1. (0001) face of beta-Si3N4 carrying 6.0 NH2 sites and 6.0 NH sites per nm², band of the N-H stretch of weakly hydrogen-bonded NH bonded to two Si (2 modes per cell) at the reacting site before the step N-H* + MoF6 → N-MoF5* + HF, cell area 1.5 nm²: rev-vdW-DF2 (remark: such values missed their lab check in r2SCAN+rVV10) harmonic vibrational frequency (intensity-weighted average) 3260 cm^-1